DFT results

| compound | symmetry | theory | computed smallest direct band-gap energy Eg,dir [eV] |
|---|---|---|---|
| Cs2Zn3SnTe6 | C2/c, No. 15 | HSE06 | 1.05 |
| BeSiN2 | Pca21, No. 29 | HSE06 | 5.76 |